Calculated properties

formula & symmetry & system & experimental value & theory & remark & result \\
\hline
GePd$_{6}$Si$_{2}$ & P31m, no. 157 & lithium dopant on a palladium site (11-fold site), 1 in 18 & - & PBE & doubtful: it includes the strain energy of another functional's geometry & ΔE$_{sub}$ -0.26 eV \\
(100) LaSbTe surface & P4/nmm, no. 129 & 8.7 Å film & - & PBE & - & theoretical bandgap energy 0.20 eV \\
Hf2ZrTiN4 & Pmm2 & neutral N vacancy (site 1 of 4), 32-atom cell & - & PBE & - & mean outward displacement of first-shell atoms from the defect site 0.025 Å; max. displacement of host atoms 0.055 Å \\
(100) GeRu$_{2}$Si surface & P2$_{1}$, no. 4 & 14.3 Å film & - & PBEsol & - & nearest-neighbor distance averaged over all atoms 2.421 Å; vertical distance between the film's topmost and bottommost nuclei 12.78 Å; shortest nearest-neighbor distance 2.371 Å \\
Te-I & - & - & a = 4.457, c = 5.927 Å (hexagonal) & PBEsol & - & lattice parameter a 4.321 Å; length of lattice vector c 5.945 Å \\
GaH$_{3}$ & Fd$\bar{3}$m, no. 227 & - & - & r2SCAN & - & cell volume per atom 12.4 A^3/atom \\
Ni$_{2}$SeTe & P4mm, no. 99 & freestanding sheet, 2 layers & - & LDA & - & cleaving energy 0.62 J/m² \\
O$_{2}$Ti & - & slab cut parallel to the (001) plane, about 9 Å thick & - & HSE06 & - & VBM depth below vacuum 7.59 eV \\